First-principles data

According to PBEsol, harmonic, HfTcRuSb (space group P4/nmm, No. 129) (element: Sb) has a root-mean-square displacement of Sb along one axis at 298 K by PBEsol of 0.057 Å.
At the PBEsol, harmonic level, Li₃ScSb₂ (space group P-3m1, No. 164) (element: Sb) shows a root-mean-square displacement of Sb along one axis at 298 K by PBEsol of 0.094 Å.